Computed values

[DFT (r2SCAN)] SnGaRuLi (#216): formation energy = -0.23 eV/atom
[DFT (r2SCAN)] RuSrSi₂ (#63): volume = 19.6 Å³/atom
[DFT (r2SCAN)] (210)-oriented Zn₂Mo₃N surface (#213): surface energy = 2.32 J/m2
[DFT (r2SCAN)] Ba3NiZn2 (Cmcm): volume = 34.8 Å³/atom